| formula | space group | system | functional | remark | result |
|---|---|---|---|---|---|
| electron-attachment-induced cleavage of vapor-phase NiO(OH) into neutral Ni(OH) and the atomic oxygen anion | - | - | ωB97M-V//ωB97X-D3(BJ) | not checked against measurements | thermochemical onset at 0 K 2.22 eV |
| loss of one I atom from adsorbed Al(C2H5)I to the Al/Sc-terminated Al3Sc(111) surface, leaving Al(C2H5)* and I* | - | - | rev-vdW-DF2 | - | Al-I separation at the saddle point for the dissociating bond 3.11 angstrom; rigid-slab imaginary frequency at the first-order saddle point, given as a positive number 51 cm^-1; q_ads(TS), net Bader charge -0.48 e; ZPE correction to the forward barrier -0.01 eV |
| OH-terminated amorphous HfO2 (6.7 OH nm⁻²) | - | reaction O-H* + Hf(NMe2)4 → O-Hf(NMe2)3* + HNMe2 (Hf(NMe2)4 = tetrakis(dimethylamido)hafnium) at a full inhibitor layer of ethanol (bound by EtOH + OH* → C2H5O* + H2O; 5.9 per nm²), less one molecule per cell,, 1.19 nm² periodic slab model | rev-vdW-DF2//r2SCAN+rVV10 | not checked against measurements; one patch of a glass that a learned potential made | ΔE, separated reactants → adsorbed products 0.10 eV |
| Ti segregant at the coincidence interface between Rh(111) and β-Si3N4(0001) | - | 1 solute per 1.56 nm², 25:3 surface unit cell match, twist angle 30°, Si3N4 strain 2% and 2% | DFT-PBEsol | not checked against measurements; an idealized interface, with no sites tried inside the Si3N4 | impurity segregation energy from substitutional solution in bulk rhodium, energetically most favourable site (negative if bound) -0.50 eV |
| single-silanol-terminated (101) surface of α-cristobalite SiO2 with a hydroxyl density of 4.9 nm⁻² | - | etch step (*O)3Si(SH) + H2O(g) → (*O)2Si(OH)(SH) + *OH (H2O breaking the Si-O back bond), lateral cell size: 1.63 nm² | r2SCAN+rVV10 | charges from the smooth valence density | overall Bader (AIM) charge on the atoms of gas-phase origin at the TS geometry -0.07 e; net charge of the gas-derived atoms from Bader analysis of the adsorbed product state -0.07 e |
| Al(111) + 10.9 Cl/nm² (adsorbed on the bare surface) | - | reaction HCl(g) → Cl(surface) + 1/2 H2(g), in-plane supercell area: 0.83 nm2 | rev-vdW-DF2//r2SCAN+rVV10 | r2SCAN+rVV10 missed its lab check; a rebuilt layer, which a real surface needn't reach | mean energy of reaction for building up this coverage from zero -1.34 eV |
| β-Si3N4(0001) (OH: 6.0 nm⁻², NH: 6.0 nm⁻²) | - | etch step (*N)2(*NH)SiF + HF(g) → (*N)2SiF2···*NH2 (HF adding across the Si-N back bond (to *NH), with a neighbouring group of the surface as the proton's relay), lateral cell size: 1.50 nm² | r2SCAN+rVV10 | the surface is metastable, as it has a lower form | zero-point energy term ΔZPE in the reaction barrier from the adsorbed state -0.03 eV; transition-state ZPVE relative to that of the separated reactants 0.06 eV; ZPE(adsorbed reactant state) − ZPE(separated reactants) 0.09 eV; ZPE(product) − ZPE(separated reactants) 0.15 eV |
| amorphous In-Ga-Zn-O (In:Ga:Zn = 3:2:1) | - | O atom (bonded to 3 In; 2.67 Å from the defect) at interstitial H (charge -1; as a hydroxyl; nearest metals Zn at 2.6 Å, Ga at 2.6 Å, In at 2.8 Å, Ga at 2.9 Å and Zn at 3.3 Å) | HSE06 on r2SCAN geometries | such values missed their lab check; a learned potential made the glass; metals trap two of the electrons, and in HSE06 such forms are almost never as stable as charge +1; includes a lasting rearrangement of the glass | ¹⁷O quadrupolar coupling constant C_Q 5.85 MHz |
| Co(CO)3(NO) on Al/Co-terminated CoAl(110) | - | - | rev-vdW-DF2 | some starts fell apart, so it may be short-lived | minimum Co-Co bond length between adsorbate and surface 2.41 angstrom; d_min(Co–Al), adsorbate Co to surface Al 2.60 angstrom; d_min(C–Co), adsorbate C to surface Co 1.82 angstrom; d_min(N–Co), adsorbate N to surface Co 1.84 angstrom; d_min(N–Al), adsorbate N to surface Al 2.00 angstrom; d_min(O–Al), adsorbate O to surface Al 1.98 angstrom |
| Si (Fd-3m) substitutionally doped with 1.5×10²¹ cm⁻³ Ge (3.12 at.%) | - | neutral dopants in a periodic supercell, undoped r2SCAN lattice parameters, without SOC | LAK on r2SCAN geometries | not checked against measurements | electron–dopant scattering potential (rms matrix element × cell volume) for states 1.15 Å⁻¹ apart and 0.13 eV from the band edge 11 eV Å³ |
| a free-standing (110) film of 10 cation layers cut from rock salt (Fm-3m) MgO | - | 2×2 cell, with 5 H2O taken up on each face per 50 Å² cell | r2SCAN+rVV10 | not checked against measurements | energy relative to the bulk rock salt (Fm-3m) phase and free H2O at 0 K -105.3 meV per cation |
| free-standing ZrO2 slab (parent phase: polar orthorhombic Pca21, orientation: (011), cation layers: 12) | - | polar c axis, OH⁻ groups added to the positive face and H⁺ ions to the negative face, 1 of each per 38 Å² surface cell | r2SCAN+rVV10 | not checked against measurements | average metal–oxygen bond distance for O bonded to 2 cations at the negatively poled surface 2.07 angstrom; Bader charge averaged over O atoms bound to 2 cations on the face with negative polarization charge -1.31 e; average metal–oxygen bond distance for O bonded to 3 cations at the negatively poled surface 2.13 angstrom; Bader charge averaged over O atoms bound to 3 cations on the face with negative polarization charge -1.32 e; mean metal–OH distance for OH bonded to 2 metal atoms at the negative polar face 2.22 angstrom; mean Bader charge on OH bonded to 2 cations at the negative polar face -0.72 e |
| Y-doped polar orthorhombic Hf0.25Zr0.75O2 (Pca2₁) with Y on 12.5% of cation sites and charge-compensating vacancies on 3.12% of O sites | - | mechanically free, single Zr21Hf7Y4O62 SQS, monodomain, long axis as 1, polarization as 3, sign of P taken from the fluorite reference | r2SCAN+rVV10 | not checked against measurements; a more distorted form of the stress-free polar phase is lower | d33 -2.1 pm/V; d31 2.5 pm/V; d32 -3.1 pm/V; d15 4.0 pm/V; d24 12.8 pm/V; clamped-film piezoelectric coefficient d33,f along c -2.43 pm/V |
| reaction TaH(Cp)* → Ta(Cp)* + H* on N-terminated ε-TaN(10-11) | - | - | harmonic transition-state theory on optB88-vdW//rev-vdW-DF2 | the same calculation in rev-vdW-DF2 missed its lab check on barriers | log10(kf/s⁻¹) at 200 °C 7.8; log10(kf/s⁻¹) at 300 °C 8.8; log10(kf/s⁻¹) at 400 °C 9.5; log10(k_rev/s⁻¹) at 300 °C, per site at unit coverages 8.3 |
| LaAu2Si2 | I4/mmm, #139 | structure optimized with r2SCAN | LAK + Boltzmann transport with a constant mean free path | the same calculation in r2SCAN missed its lab check | apparent charge-carrier density from the modulus of the mean Hall constant at 295 K 1.79 ×10²² cm⁻³; Hall-effect mobility at 295 K per nm of carrier mean free path 2.01 cm² V⁻¹ s⁻¹ |
| gaseous OsF5⁻ | - | quintet, anion of: osmium pentafluoride | ωB97X-D3(BJ) | - | zero-point energy 0.267 eV; harmonic frequency of the softest vibrational mode 136 cm^-1; largest harmonic wavenumber 648 cm^-1 |